| Crystal | Symmetry | Case | Method | Remark | Result |
|---|---|---|---|---|---|
| VGe2W3 | P4/mmm | - | DFT (PBEsol) | - | average volume per atom 14.7 Å^3/atom |
| Ga2InPSb2 | Cm | - | HSE06 hybrid DFT | doubtful: it includes the strain energy of another functional's geometry | heat of formation -0.25 eV atom⁻¹ |
| Na2In4I3Cl3 | C2 | - | mTASK | - | hole conductivity effective mass (directional harmonic mean) 0.601 m_0 |
| Sn2CdZnBa2 | C2/m | - | DFT (PBEsol) | - | heat of formation -0.56 eV atom⁻¹ |
| NiIrMnMo | Pmmm | - | MACE-MPA-0 (machine-learned potential) | without LO-TO splitting | ω_max(Γ) 224 cm^-1 |
| Al2Ga2InN5 | Cm | - | DFT (PBEsol) | - | calculated smallest valence-to-conduction band gap at the same k-point 1.596 eV |
| YMo2Si2C | P4/mmm | - | HSE06 hybrid DFT | doubtful: it includes the strain energy of another functional's geometry | heat of formation -0.49 eV atom⁻¹ |
| C2SiGe3 | Imm2 | - | DFT (PBEsol) | - | electronic density of states near the Fermi level (within about 0.2 eV) 0.170 states/eV per atom |
| Lu4SnC2Bi | P-6m2 | - | HSE06 hybrid DFT | - | heat of formation -0.71 eV atom⁻¹ |
| W4SeTe7 | Cm | - | r2SCAN meta-GGA | - | calculated bandgap energy 0.93 eV |
| TiSrSi2O7 | Cmcm | +1.5% uniaxial strain along [001] | r²SCAN+D3(BJ)-ATM | - | lowest optical-branch frequency at the BZ center (negative for an imaginary mode) 75.11 cm^-1; average ε_∞ 3.092; direction-averaged n(0) 1.758 |
| Rb2TlPO4 | I-42m | - | HSEsol | - | average volume per atom 19.1 Å^3/atom |